Relaxed structures from a DFT study of C on O's site next to C on O's site in Al2O3 (R-3c)

They can include metastable forms, forms that only their symmetry keeps from distorting, and reference structures, such as a clean host or a free molecule. Many lattices were held, and may come from another functional. Learned potentials proposed many of the starting structures, and made any amorphous part.

A supercell with the defect (32 Al, 2 C and 46 O atoms, net moment 2 μB), relaxed in r2SCAN:
80
Lattice="4.7596 8.2438 0 9.5191 0 0 4.7596 -2.7479 -8.6642" pbc="T T T"
Al 9.596 0.018 -8.466
Al 14.237 0.104 -8.424
Al 11.88 4.141 -8.414
Al 16.668 4.131 -8.438
O 8.005 -0.074 -7.698
O 14.996 1.623 -7.665
O 10.46 -1.379 -7.588
O 12.582 -0.083 -7.581
O 10.258 1.514 -7.593
O 8.065 2.749 -7.602
O 12.802 2.778 -7.578
O 10.234 4.035 -7.567
O 15.025 4.042 -7.599
O 12.674 5.589 -7.568
O 17.388 5.611 -7.579
C 5.668 -1.007 -7.128
Al 7.157 1.31 -6.848
Al 11.884 1.397 -6.733
Al 9.482 5.482 -6.664
Al 14.348 5.473 -6.744
Al 11.876 -1.373 -6.251
Al 9.494 2.728 -6.265
Al 14.281 2.73 -6.271
Al 7.265 -1.657 -6.174
C 6.033 -0.186 -6.003
O 8.85 -1.526 -5.391
O 11.137 0.102 -5.406
O 8.545 1.328 -5.428
O 13.299 1.385 -5.419
O 6.406 2.594 -5.413
O 11.128 2.606 -5.397
O 8.772 4.186 -5.399
O 13.55 4.212 -5.409
O 15.73 5.468 -5.413
O 3.891 -1.591 -5.301
O 10.976 5.369 -5.336
Al 4.66 -0.048 -4.594
Al 9.5 -0.006 -4.56
Al 7.131 4.109 -4.574
Al 11.905 4.049 -4.534
Al 7.149 1.431 -4.087
Al 11.865 1.357 -4.093
Al 14.288 5.476 -4.075
Al 9.507 5.459 -4.048
O 8.017 -0.006 -3.308
O 5.493 1.238 -3.307
O 12.617 2.841 -3.251
O 5.687 4.103 -3.257
O 3.277 0.004 -3.242
O 10.223 1.252 -3.235
O 7.875 2.863 -3.238
O 10.438 4.103 -3.211
O 7.851 5.362 -3.213
O 12.634 5.377 -3.247
O 10.231 6.971 -3.25
O 15.002 6.986 -3.222
Al 4.757 2.732 -2.43
Al 9.523 2.747 -2.382
Al 7.14 6.87 -2.395
Al 11.894 6.873 -2.421
Al 4.772 0.001 -1.946
Al 9.539 0.015 -1.897
Al 7.135 4.136 -1.923
Al 11.908 4.138 -1.916
O 6.424 -0.097 -1.103
O 4.063 1.485 -1.126
O 8.8 1.5 -1.069
O 6.238 2.745 -1.098
O 10.982 2.771 -1.084
O 4.065 4.033 -1.131
O 8.778 4.035 -1.084
O 6.405 5.634 -1.08
O 11.178 5.638 -1.105
O 8.588 6.894 -1.091
O 13.36 6.891 -1.091
O 1.649 -0.055 -1.013
Al 9.517 5.548 -0.257
Al 7.159 1.371 -0.23
Al 2.438 1.461 -0.21
Al 4.756 5.511 -0.247

A supercell with the defect (32 Al, 2 C and 46 O atoms, net moment 2 μB), relaxed in HSE06:
80
Lattice="4.7596 8.2438 0 9.5191 0 0 4.7596 -2.7479 -8.6642" pbc="T T T"
Al 9.597 0.019 -8.465
Al 14.234 0.105 -8.424
Al 11.879 4.142 -8.412
Al 16.668 4.131 -8.437
O 8.005 -0.074 -7.7
O 14.994 1.624 -7.665
O 10.46 -1.38 -7.588
O 12.58 -0.083 -7.581
O 10.257 1.515 -7.592
O 8.065 2.748 -7.603
O 12.801 2.779 -7.578
O 10.233 4.035 -7.567
O 15.026 4.041 -7.598
O 12.674 5.59 -7.567
O 17.387 5.611 -7.579
C 5.668 -1.004 -7.125
Al 7.156 1.308 -6.852
Al 11.884 1.398 -6.734
Al 9.48 5.482 -6.666
Al 14.35 5.472 -6.745
Al 11.876 -1.372 -6.25
Al 9.493 2.727 -6.263
Al 14.281 2.729 -6.269
Al 7.268 -1.662 -6.17
C 6.031 -0.19 -6.009
O 8.852 -1.527 -5.39
O 11.137 0.102 -5.404
O 8.544 1.327 -5.428
O 13.298 1.385 -5.419
O 6.407 2.593 -5.413
O 11.127 2.605 -5.397
O 8.771 4.186 -5.4
O 13.55 4.212 -5.409
O 15.731 5.468 -5.413
O 3.891 -1.592 -5.301
O 10.976 5.367 -5.336
Al 4.66 -0.048 -4.595
Al 9.499 -0.006 -4.56
Al 7.131 4.109 -4.576
Al 11.905 4.048 -4.536
Al 7.149 1.432 -4.085
Al 11.865 1.357 -4.093
Al 14.288 5.475 -4.073
Al 9.507 5.459 -4.046
O 8.016 -0.006 -3.309
O 5.493 1.238 -3.308
O 12.617 2.841 -3.251
O 5.687 4.102 -3.257
O 3.277 0.004 -3.242
O 10.222 1.251 -3.234
O 7.876 2.864 -3.238
O 10.437 4.103 -3.211
O 7.851 5.362 -3.213
O 12.634 5.377 -3.247
O 10.231 6.971 -3.25
O 15.002 6.986 -3.221
Al 4.757 2.731 -2.431
Al 9.524 2.748 -2.383
Al 7.14 6.87 -2.396
Al 11.894 6.873 -2.423
Al 4.772 0.001 -1.945
Al 9.541 0.015 -1.894
Al 7.135 4.136 -1.923
Al 11.908 4.139 -1.915
O 6.424 -0.097 -1.103
O 4.064 1.485 -1.128
O 8.8 1.5 -1.069
O 6.237 2.745 -1.098
O 10.981 2.772 -1.084
O 4.065 4.033 -1.132
O 8.777 4.034 -1.083
O 6.405 5.635 -1.08
O 11.178 5.638 -1.105
O 8.588 6.895 -1.091
O 13.36 6.892 -1.091
O 1.649 -0.054 -1.01
Al 9.517 5.549 -0.258
Al 7.158 1.371 -0.231
Al 2.438 1.463 -0.212
Al 4.756 5.512 -0.248

A supercell with the defect (32 Al, 2 C and 46 O atoms, net moment 2 μB), relaxed in PBEsol:
80
Lattice="4.7596 8.2438 0 9.5191 0 0 4.7596 -2.7479 -8.6642" pbc="T T T"
Al 9.594 0.015 -8.462
Al 14.235 0.101 -8.429
Al 11.879 4.139 -8.411
Al 16.668 4.131 -8.437
O 8.005 -0.086 -7.675
O 14.996 1.622 -7.671
O 10.461 -1.381 -7.588
O 12.582 -0.085 -7.583
O 10.257 1.514 -7.593
O 8.065 2.748 -7.602
O 12.803 2.776 -7.58
O 10.233 4.033 -7.567
O 15.025 4.038 -7.6
O 12.674 5.588 -7.57
O 17.389 5.612 -7.579
C 5.67 -1.001 -7.128
Al 7.152 1.315 -6.848
Al 11.885 1.396 -6.734
Al 9.488 5.489 -6.67
Al 14.349 5.471 -6.745
Al 11.879 -1.374 -6.25
Al 9.494 2.729 -6.263
Al 14.281 2.729 -6.272
Al 7.277 -1.639 -6.172
C 6.028 -0.179 -6.007
O 8.864 -1.525 -5.39
O 11.142 0.104 -5.407
O 8.546 1.328 -5.428
O 13.302 1.387 -5.417
O 6.409 2.592 -5.42
O 11.13 2.607 -5.397
O 8.776 4.189 -5.399
O 13.552 4.215 -5.412
O 15.734 5.466 -5.413
O 3.893 -1.59 -5.298
O 10.977 5.377 -5.342
Al 4.662 -0.046 -4.59
Al 9.505 -0.003 -4.561
Al 7.135 4.107 -4.577
Al 11.907 4.053 -4.54
Al 7.145 1.421 -4.094
Al 11.868 1.359 -4.09
Al 14.292 5.475 -4.073
Al 9.507 5.459 -4.049
O 8.02 -0.009 -3.308
O 5.491 1.236 -3.306
O 5.688 4.1 -3.257
O 3.278 0.006 -3.238
O 10.223 1.251 -3.236
O 12.618 2.842 -3.249
O 7.873 2.861 -3.242
O 10.441 4.103 -3.214
O 7.85 5.361 -3.214
O 12.635 5.375 -3.249
O 10.23 6.972 -3.249
O 15.002 6.987 -3.222
Al 4.757 2.729 -2.43
Al 9.521 2.748 -2.389
Al 7.139 6.87 -2.396
Al 11.894 6.871 -2.425
Al 4.77 0.001 -1.94
Al 9.537 0.013 -1.896
Al 7.133 4.134 -1.924
Al 11.908 4.135 -1.914
O 6.424 -0.1 -1.103
O 4.059 1.486 -1.12
O 8.8 1.5 -1.07
O 6.236 2.741 -1.1
O 10.979 2.769 -1.083
O 4.064 4.028 -1.126
O 8.777 4.033 -1.089
O 6.405 5.633 -1.08
O 11.178 5.637 -1.107
O 8.585 6.895 -1.09
O 13.358 6.889 -1.092
O 1.646 -0.058 -1.011
Al 9.515 5.547 -0.263
Al 7.157 1.369 -0.233
Al 2.427 1.457 -0.2
Al 4.756 5.51 -0.248

A supercell with the defect (32 Al, 2 C and 46 O atoms, net moment 2 μB), relaxed in RPBE:
80
Lattice="4.7596 8.2438 0 9.5191 0 0 4.7596 -2.7479 -8.6642" pbc="T T T"
Al 9.593 0.015 -8.462
Al 14.238 0.099 -8.426
Al 11.879 4.14 -8.411
Al 16.669 4.131 -8.437
O 8.006 -0.086 -7.671
O 14.999 1.62 -7.67
O 10.458 -1.381 -7.588
O 12.585 -0.082 -7.582
O 10.259 1.511 -7.593
O 8.061 2.748 -7.602
O 12.799 2.776 -7.58
O 10.235 4.039 -7.568
O 15.027 4.042 -7.6
O 12.674 5.586 -7.57
O 17.394 5.609 -7.581
C 5.669 -1 -7.126
Al 7.151 1.313 -6.846
Al 11.885 1.397 -6.734
Al 9.493 5.493 -6.672
Al 14.348 5.471 -6.745
Al 11.879 -1.373 -6.251
Al 9.493 2.73 -6.263
Al 14.281 2.73 -6.272
Al 7.276 -1.634 -6.175
C 6.031 -0.176 -5.999
O 8.86 -1.52 -5.39
O 11.14 0.101 -5.407
O 8.549 1.327 -5.43
O 13.306 1.387 -5.418
O 6.406 2.595 -5.42
O 11.128 2.611 -5.398
O 8.775 4.186 -5.399
O 13.551 4.211 -5.412
O 15.737 5.466 -5.413
O 3.891 -1.586 -5.299
O 10.982 5.38 -5.343
Al 4.665 -0.045 -4.592
Al 9.505 -0.003 -4.561
Al 7.135 4.105 -4.577
Al 11.908 4.054 -4.54
Al 7.143 1.418 -4.098
Al 11.867 1.359 -4.091
Al 9.508 5.459 -4.05
Al 14.292 5.476 -4.073
O 8.014 -0.01 -3.311
O 5.492 1.239 -3.308
O 5.684 4.099 -3.257
O 10.234 6.97 -3.253
O 3.274 0.006 -3.238
O 10.224 1.254 -3.236
O 12.619 2.838 -3.249
O 7.874 2.854 -3.242
O 10.437 4.103 -3.214
O 7.853 5.363 -3.214
O 12.638 5.379 -3.249
O 15.005 6.984 -3.222
Al 4.757 2.728 -2.43
Al 9.52 2.747 -2.388
Al 7.14 6.869 -2.397
Al 11.894 6.871 -2.426
Al 4.77 0.001 -1.941
Al 9.538 0.013 -1.896
Al 7.133 4.133 -1.924
Al 11.907 4.135 -1.914
O 6.422 -0.095 -1.104
O 4.056 1.482 -1.119
O 8.801 1.495 -1.068
O 6.239 2.741 -1.1
O 10.983 2.768 -1.081
O 4.061 4.031 -1.125
O 8.775 4.035 -1.088
O 6.403 5.63 -1.081
O 11.175 5.634 -1.108
O 8.589 6.895 -1.091
O 13.362 6.888 -1.093
O 1.643 -0.053 -1.008
Al 9.515 5.547 -0.263
Al 7.158 1.369 -0.233
Al 2.425 1.456 -0.198
Al 4.755 5.51 -0.248
